Computed values

Crystal & Case & Theory & Remark & Mean optical dielectric constant \\
\hline
polar orthorhombic (Pca21) ZrO2 with Gd on 3.12% of the cation sites, Ga on 3.12% of the cation sites and compensating vacancies on 1.56% of the O sites & stress-free, one quasi-random Zr30GdGaO63 cell & r2SCAN+rVV10 & not checked against measurements & 4.99 \\
t-phase ZrO2 (P42/nmc) doped with 3.12% La (cation-site basis) and 1.56% Cl (anion-site basis) & 0 GPa, Zr31LaO63Cl quasirandom supercell, single configuration & hybrid DFT (HSE06) & not checked against measurements; the tetragonal cell is distorted, and is tetragonal only on average & 4.59 \\
tetragonal (P42/nmc) ZrO2 with Al on 6.25% of the cation sites and Ta on 6.25% of the cation sites & stress-free, one quasi-random Zr28Al2Ta2O64 cell & DFT (LDA) & not checked against measurements; the cell is held, and may deform if free & 5.49 \\
Y,H-codoped monoclinic Hf0.5Zr0.5O2 (P21/c) with Y on 3.12% of cation sites and H on 1.56% of anion sites & 0 GPa, Zr16Hf15YO63H quasirandom supercell, single configuration & DFT (LDA) & not checked against measurements & 5.12 \\
tetragonal HfO2 (P42/nmc) & lattice-matched to the polar phase's (101) plane under 0% biaxial strain, in its own preferred orientation by energy & DFT-PBEsol & not checked against measurements & 5.18 \\
(Al, Ta)-codoped t-Hf0.5Zr0.5O2 (P42/nmc) with dopants on 6.25% and 6.25% of cation sites, respectively & ε_xx = ε_yy = -2% referred to the polar phase's (001) plane, this phase's own lowest-energy orientation, one SQS realization, Hf14Zr14Al2Ta2O64 & r2SCAN+rVV10 & not checked against measurements; the tetragonal cell is distorted, and is tetragonal only on average & 4.81 \\
Sc/Nb co-substituted HfO2 (monoclinic, P21/c) with cation fractions of 3.12% and 3.12%, respectively & 0 GPa, Hf30ScNbO64 quasirandom supercell, single configuration & DFT (LDA) & not checked against measurements & 5.05 \\
monoclinic (P21/c) ZrO2 with N on 3.12% of the anion sites and F on 3.12% of the anion sites & unstrained Zr32O60N2F2 supercell & r2SCAN+rVV10 & not checked against measurements & 4.92 \\
polar orthorhombic (Pca21) HfO2 with Yb on 12.5% of the cation sites and compensating vacancies on 3.12% of the O sites & 0 GPa, Hf28Yb4O62 quasirandom supercell, single configuration & DFT (LDA) & not checked against measurements & 5.00 \\
polar orthorhombic (Pca21) Hf0.5Zr0.5O2 with Y on 12.5% of the cation sites and compensating vacancies on 3.12% of the O sites & stress-free, one quasi-random Hf14Zr14Y4O62 cell & DFT (r2SCAN) & not checked against measurements & 4.70 \\
tetragonal Hf0.5Zr0.5O2 (P42/nmc) & ε_xx = ε_yy = -2% referred to the polar phase's (001) plane, this phase's own lowest-energy orientation, one SQS realization, Hf16Zr16O64 & r2SCAN+rVV10 & not checked against measurements & 4.94 \\
tetragonal (P42/nmc) Hf0.75Zr0.25O2 with Ga on 6.25% of the cation sites and compensating vacancies on 1.56% of the O sites & stress-free, one quasi-random Hf23Zr7Ga2O63 cell & DFT (r2SCAN) & not checked against measurements; the tetragonal cell is distorted, and is tetragonal only on average; the cell is held, and may deform if free; the atoms moved further after the cell was relaxed, which leaves some stress & 4.71 \\
polar orthorhombic (Pca21) Hf0.5Zr0.5O2 with Ba on 3.12% of the cation sites and compensating vacancies on 1.56% of the O sites & stress-free, one quasi-random Zr16Hf15BaO63 cell & r2SCAN+rVV10 & not checked against measurements & 4.88 \\
tetragonal (P42/nmc) Hf0.5Zr0.5O2 co-doped with La on 3.12% and Y on 3.12% of the cation sites, with compensating vacancies on 1.56% of the O sites & 0 GPa, Hf15Zr15LaYO63 quasirandom supercell, single configuration & hybrid DFT (HSE06) & not checked against measurements; the tetragonal cell is distorted, and is tetragonal only on average; the cell is held, and may deform if free & 4.51 \\
La,F-codoped polar orthorhombic ZrO2 (Pca2₁) with La on 3.12% of cation sites and F on 1.56% of anion sites & 0 GPa, Zr31LaO63F quasirandom supercell, single configuration & r2SCAN+rVV10 & not checked against measurements & 5.01 \\
Al-doped tetragonal (P42/nmc) ZrO2 with Al on 6.25% of cation sites and compensating vacancies on 1.56% of O sites & ε_xx = ε_yy = -3% referred to the polar phase's (111) plane, this phase's own lowest-energy orientation, one SQS realization, Zr30Al2O63 & DFT-PBEsol & not checked against measurements; the tetragonal cell is distorted, and is tetragonal only on average & 5.35 \\
Gd-doped monoclinic ZrO2 (P21/c) with Gd on 18.8% of cation sites and charge-compensating vacancies on 4.69% of O sites & 0 GPa, Zr26Gd6O61 quasirandom supercell, single configuration & DFT (r2SCAN) & not checked against measurements & 4.64 \\
polar Pca2₁ Hf0.5Zr0.5O2 with cation-site fractions of 12.5% Lu and 12.5% Ta & 0 GPa, Hf12Zr12Lu4Ta4O64 quasirandom supercell, single configuration & r2SCAN+rVV10 & not checked against measurements & 4.92 \\
tetragonal (P42/nmc) HfO2 with Y on 6.25% of the cation sites, Si on 3.12% of the cation sites and compensating vacancies on 1.56% of the O sites & stress-free, one quasi-random Hf29Y2SiO63 cell & DFT (r2SCAN) & not checked against measurements; the tetragonal cell is distorted, and is tetragonal only on average; the atoms moved further after the cell was relaxed, which leaves some stress & 4.61 \\
Gd-doped tetragonal (P42/nmc) HfO2 with Gd on 6.25% of cation sites and compensating vacancies on 1.56% of O sites & ε_xx = ε_yy = -3% referred to the polar phase's (111) plane, this phase's own lowest-energy orientation, one SQS realization, Hf30Gd2O63 & DFT (LDA) & not checked against measurements; the tetragonal cell is distorted, and is tetragonal only on average & 4.97 \\
monoclinic (P21/c) ZrO2 with Al on 6.25% of the cation sites, Ce on 3.12% of the cation sites and compensating vacancies on 1.56% of the O sites & stress-free, one quasi-random Zr29Al2CeO63 cell & r2SCAN+rVV10 & not checked against measurements & 4.86 \\
polar orthorhombic (Pca21) ZrO2 with Pb on 3.12% of the cation sites and compensating vacancies on 1.56% of the O sites & 0 GPa, Zr31PbO63 quasirandom supercell, single configuration & DFT (r2SCAN) & not checked against measurements & 5.09 \\
monoclinic (P21/c) Hf0.5Zr0.5O2 with Al on 12.5% of the cation sites, Ce on 6.25% of the cation sites and compensating vacancies on 3.12% of the O sites & stress-free, one quasi-random Hf13Zr13Al4Ce2O62 cell & hybrid DFT (HSE06) & not checked against measurements & 4.30 \\
polar orthorhombic (Pca21) Hf0.5Zr0.5O2 with Ti on 3.12% of the cation sites & stress-free, one quasi-random Zr16Hf15TiO64 cell & hybrid DFT (HSE06) & not checked against measurements & 4.60 \\